{"formula": "Ba3Ag3AuIn2", "sg": "Cm", "xc": "r²SCAN", "ρ_calc [g/cc]": 7.086, "mean nearest-neighbor separation [Å]": 3.041, "cell parameter a [Å]": 12.20, "b-axis lattice constant [Å]": 4.983, "length of lattice vector c [Å]": 9.587, "β (conventional cell) [degrees]": 110.9}
{"formula": "NdIrInAlGa3", "sg": "Fmmm", "xc": "GGA-PBEsol", "remark": "not the ground state", "ρ_calc [g/cc]": 8.569, "mean nearest-neighbor separation [Å]": 2.695, "cell parameter a [Å]": 8.802, "b-axis lattice constant [Å]": 8.812, "length of lattice vector c [Å]": 13.74, "mean interatomic distance between gallium and its 3 nearest neighbouring atoms [Å]": 2.596}
{"formula": "ordered Be2Hf0.25Zr0.75", "sg": "Fmmm", "xc": "r²SCAN", "ρ_calc [g/cc]": 5.375, "mean nearest-neighbor separation [Å]": 2.364, "cell parameter a [Å]": 6.459, "b-axis lattice constant [Å]": 7.612, "length of lattice vector c [Å]": 13.18, "mean interatomic distance between hafnium and its 12 nearest neighbouring atoms [Å]": 2.717}
{"formula": "Cs2VF2Br4", "sg": "I4/mmm", "xc": "HSE", "ρ_calc [g/cc]": 3.590, "mean nearest-neighbor separation [Å]": 2.546, "cell parameter a [Å]": 7.824, "length of lattice vector c [Å]": 10.19, "mean interatomic distance between cesium and its 12 nearest neighbouring atoms [Å]": 3.842}
{"formula": "La2BiSbO8", "sg": "I-4", "xc": "HSE", "ρ_calc [g/cc]": 6.977, "mean nearest-neighbor separation [Å]": 2.034, "cell parameter a [Å]": 5.471, "length of lattice vector c [Å]": 11.71, "mean interatomic distance between bismuth and its 4 nearest neighbouring atoms [Å]": 1.996, "mean interatomic distance between antimony and its 4 nearest neighbouring atoms [Å]": 1.896}
{"formula": "ordered Sr2ZnSb0.5P1.5", "sg": "Cm", "xc": "HSE", "ρ_calc [g/cc]": 4.298, "mean nearest-neighbor separation [Å]": 2.758, "cell parameter a [Å]": 14.18, "b-axis lattice constant [Å]": 6.347, "length of lattice vector c [Å]": 6.665, "β (conventional cell) [degrees]": 116.3}
{"formula": "Co4Al2Si3Ge", "sg": "Cm", "xc": "r²SCAN", "ρ_calc [g/cc]": 6.029, "mean nearest-neighbor separation [Å]": 2.293, "cell parameter a [Å]": 11.46, "b-axis lattice constant [Å]": 3.918, "length of lattice vector c [Å]": 6.794, "β (conventional cell) [degrees]": 126.3}
{"formula": "Rb4RhO4", "sg": "C2/m", "xc": "HSE", "ρ_calc [g/cc]": 4.339, "mean nearest-neighbor separation [Å]": 2.309, "cell parameter a [Å]": 9.692, "b-axis lattice constant [Å]": 6.536, "length of lattice vector c [Å]": 6.431, "β (conventional cell) [degrees]": 107.1}